Ti3IrO [Cmcm], (110) surface, 5.7 Å film by DFT-HSE06 (remark: doubtful: the cells may differ in a second way, such as a distortion that only some of them made, so their differences needn't come from the stated change) -> work function 2.85 eV
Al2 Si2 Yb1 [P-3m1], neutral interstitial hydrogen, 30-atom supercell by HISS -> density of states within about 0.4 eV of the Fermi level 0.131 states/eV per atom
Au5 Ir1 [P-1] by DFT-HSE06 -> density of states within about 0.4 eV of the Fermi level 0.284 states/eV per atom, spin polarisation near the Fermi level -3.02 %
SrNiO₃ (strontium nickelate) [Pnma], (001) surface plane, d_slab = 10.7 Å by DFT-HSE06 -> ionization energy 7.09 eV
Ca1 Ga1 In6 [P4/mmm], neutral gallium vacancy defect, 32-atom supercell, elemental reference states by DFT-PBEsol -> formation energy 0.30 eV
Sb5 Sc8 Sn1 [I-4] by DFT-HSE06 -> density of states within about 0.4 eV of the Fermi level 0.823 states/eV per atom
As2 Ga5 P3 [Cm] by DFT-r2SCAN (remark: doubtful) -> electron effective mass 0.26 electron masses
Ba1 Co1 F6 [R-3m], neutral barium vacancy defect, 32-atom supercell by DFT-HSE06 (remark: doubtful: the run may have ended in a false, metastable or unconverged electronic or spin state) -> calculated widest gap near the Fermi level 1.351 eV, calculated gap between filled and empty levels 0.919 eV, net spin moment of the cell 6 μB, largest spin moment on one atom 1.916 μB
Ba2 Mn1 N4 [Fmmm] by DFT-HSE06 (remark: doubtful) -> largest spin moment on one atom 2.991 μB
Sn5 Te6(110) slab [C2/m], d_slab = 6.2 Å by DFT-PBEsol -> surface energy 0.25 J/m²
rock-salt GaN [Fm-3m], Ru substituting for Ga, 1 in 16 by r2SCAN+D3(BJ)-ATM (remark: doubtful: the run may have ended in a false, metastable or unconverged electronic or spin state) -> substitution energy 2.36 eV
Hf1 N5 Zr4 [I4/mmm] by WC -> density of states within about 0.4 eV of the Fermi level 0.318 states/eV per atom